PBEsol on HSE06 geometries gives Hg on Al's site in α-Al2O3 in R-3c (charge +2, spin 1/2, about C1 symmetry, nucleus: Al with 6 O at 1.84 to 1.99 Å, 1.87 Å from the atom with the most spin) a ²⁷Al quadrupolar coupling constant of -1.74 MHz and a Voronoi spin population of the atom of 0.000 electrons.
DD-PBE0 on HSE06 geometries gives the yttrium-aluminum pair (Y_La–Al_La) in hexagonal lanthanum oxide in P-3m1, trigonal (charge +1, spin 1/2, about C1 symmetry, nucleus: Al with 4 O at 1.80 to 1.81 Å, part of the defect, 3.58 Å from the atom with the most spin) (remark: a lower, rearranged state exists) a ²⁷Al quadrupolar coupling constant of 8.39 MHz and a Voronoi spin population of the atom of -0.001 electrons.
PBEsol on HSE06 geometries predicts that Al on Hf's site next to interstitial Cu in monoclinic HfO2 in P21/c (charge +1, spin 1/2, about C1 symmetry, nucleus: Al with 5 O at 1.79 to 2.13 Å and 1 Cu at 2.49 Å, part of the defect, 2.49 Å from the atom with the most spin) has a ²⁷Al quadrupolar coupling constant of 6.24 MHz and a Voronoi spin population of the atom of -0.003 electrons.
r2SCAN on HSE06 geometries gives the niobium-aluminum pair (Nb_Sn–Al_Sn) in rutile tin dioxide in P42/mnm, tetragonal (charge +1, spin 1/2, about Cs symmetry, nucleus: Al with 6 O at 1.90 to 2.17 Å, part of the defect, 2.03 Å from the atom with the most spin) a ²⁷Al quadrupolar coupling constant of 5.13 MHz and a Voronoi spin population of the atom of -0.009 electrons.
DD-PBE0 on HSE06 geometries gives the vacancy-zirconium pair (Vac_N–Zr_Al) in wurtzite aluminum nitride in P63mc, hexagonal (charge +1, spin 1/2, about Cs symmetry, nucleus: Al with 4 N at 1.87 to 1.89 Å, 3.18 Å from the atom with the most spin, mean of 2 alike) a ²⁷Al quadrupolar coupling constant of -3.35 MHz and a Voronoi spin population of the atom of 0.003 electrons.
PBEsol on HSE06 geometries predicts that the manganese-aluminum pair (Mn_Ga–Al_Ga) in hexagonal gallium nitride (charge +1, spin 3/2, about C1 symmetry, nucleus: Al with 4 N at 1.88 to 1.90 Å, part of the defect, 3.21 Å from the atom with the most spin) (remark: the sign means little, as η is near 1) has a ²⁷Al quadrupolar coupling constant of -1.63 MHz.
HSE06 hybrid DFT predicts that an aluminum substitutional on boron in h-boron nitride in P63/mmc, hexagonal (at the measured lattice, charge -1, spin 1/2, about Cs symmetry, nucleus: Al with 3 N at 1.78 to 1.79 Å, part of the defect, 2.42 Å from the atom with the most spin) (remark: this charge is never the stable one) has a ²⁷Al quadrupolar coupling constant of 9.55 MHz, a quadrupolar asymmetry parameter ηQ of 0.25, a Voronoi spin population of the atom of 0.242 electrons, an atomic s spin population ρs (PAW sphere) of 0.042 electrons, a site-projected net spin of p character (PAW sphere) of 0.069 electrons and a d-orbital spin population in the atom's PAW sphere of 0.014 electrons.
HSE06 hybrid DFT gives the vacancy-aluminum pair (Vac_Mg–Al_Mg) in periclase (magnesium oxide) (charge +1, spin 1, about C2v symmetry, nucleus: Al with 6 O at 1.91 to 2.05 Å, part of the defect, 3.58 Å from the atom with the most spin) a ²⁷Al quadrupolar coupling constant of -1.77 MHz, a quadrupolar asymmetry parameter ηQ of 0.42 and a Voronoi spin population of the atom of -0.001 electrons.
HSE06 hybrid DFT gives Al on Zr's site next to N on O's site in HfZrO4 in Pc (polar orthorhombic phase, Hf and Zr in alternate (001) planes, charge +3, spin 1/2, on the O site with 1 Hf and 2 Zr at a mean 2.11 Å, about C1 symmetry, nucleus: Al with 4 O at 1.79 to 1.90 Å, 1 N at 1.94 Å, 1 Hf at 2.92 Å and 1 Zr at 2.92 Å, part of the defect, 1.94 Å from the atom with the most spin) a ²⁷Al quadrupolar coupling constant of 13.0 MHz, a quadrupolar asymmetry parameter ηQ of 0.75, a Voronoi spin population of the atom of 0.017 electrons, an atomic s spin population ρs (PAW sphere) of 0.004 electrons, a site-projected net spin of p character (PAW sphere) of 0.008 electrons and a d-orbital spin population in the atom's PAW sphere of 0.005 electrons.
DD-PBE0 on HSE06 geometries predicts that the vacancy-aluminum pair (Vac_O–Al_Si) in zircon-type hafnium silicate (charge 0, spin 1/2, about Cs symmetry, nucleus: Al with 3 O at 1.72 Å, part of the defect and with the most spin) has a ²⁷Al quadrupolar coupling constant of 13.5 MHz and a Voronoi spin population of the atom of 0.414 electrons.